At the PBEsol on HSE06 geometries level, Y_Zr–V_O in monoclinic ZrO2 (charge 0, spin 1/2, on the O site with 3 Zr at a mean 2.09 Å, about C1 symmetry, nucleus: Zr with 6 O at 2.05 to 2.27 Å, 3.49 Å from the atom with the most spin) (remark: not checked against measurements) shows a quadrupole coupling eQVzz/h of ⁹¹Zr of -44.4 MHz. According to r2SCAN on HSE06 geometries, F_O–W_Hf in HfZrO4 (space group Pc) (polar orthorhombic phase, Hf and Zr in alternate (001) planes, charge 0, spin 3/2, on the O site with 2 Hf and 1 Zr at a mean 2.11 Å, about C1 symmetry, nucleus: Zr with 7 O at 2.04 to 2.25 Å, 3.35 Å from the atom with the most spin) (remark: not checked against measurements) has a quadrupole coupling eQVzz/h of ⁹¹Zr of 15.6 MHz. According to r2SCAN on HSE06 geometries, Zr_Hf–H_i in monoclinic HfO2 (charge 0, spin 1/2, about C1 symmetry, nucleus: Zr with 7 O at 2.14 to 2.25 Å and 1 H at 2.34 Å, part of the defect and with the most spin) (remark: not checked against measurements; this charge is never the stable one) has a quadrupole coupling eQVzz/h of ⁹¹Zr of 16.6 MHz. According to DD-PBE0 on HSE06 geometries, S_N–Zr_Al in AlN (charge -1, spin 1/2, about C1 symmetry, nucleus: Zr with 4 N at 2.13 to 2.50 Å and 1 S at 2.42 Å, part of the defect and with the most spin) (remark: not checked against measurements; the ground state is unsure) has a quadrupole coupling eQVzz/h of ⁹¹Zr of 5.55 MHz.